First-principles data

tetragonal Pt$_8$Zn (space group I4/mmm) by DFT-r2SCAN -> reflectance at 450 nm 65 %, reflectance at 550 nm 71 %, reflectance at 633 nm 73 %, reflectance at 650 nm 74 %